perovskite CaTiO3 with 1 Mg for Ti and 2 La for Ca in 8 formula units (lowest arrangement found, stress-free, space group P1, pseudocubic axes a ≤ b ≤ c, single domain at 0 K and fixed strain) was studied in r2SCAN+rVV10 with PBEsol's Born charges and ε∞ (remark: this method missed its lab check; the perovskite cell's tilts and polarity may come from its cation order; functionals disagree on how polar it is; the cell is polar, so this may be a frozen ferroelectric's response; r2SCAN+rVV10 overestimates undoped CaTiO3's permittivity), where its ⟨ε_s⟩ equals 117, its static dielectric tensor component ε_aa equals 171, its static dielectric constant along b equals 82.8 and its static dielectric constant along c equals 96.7.
Within HSE06, Sb-site Sn in aluminum antimonide (AlSb) (remark: this charge state isn't settled) is found to have a nearest-neighbour distance d_NN of Sn (neighbour: Al), charge +1 of 2.62 angstrom and a Δr(Sn) from the lattice site, q = +1 of 0.08 angstrom.